According to r2SCAN+rVV10, I4K2Zn [P21/m, #11] has a mean atomic volume of 39.9 Å³ per atom. At the r2SCAN level, Hg2KLaO4 [C2/m, #12] shows a mean atomic volume of 20.5 Å³ per atom. According to r2SCAN+rVV10, CsTlF3 [R-3] has a mean atomic volume of 21.2 Å³ per atom. At the r2SCAN+U level, NiO3Te [Pnma, #62] shows a mean atomic volume of 11.7 Å³ per atom.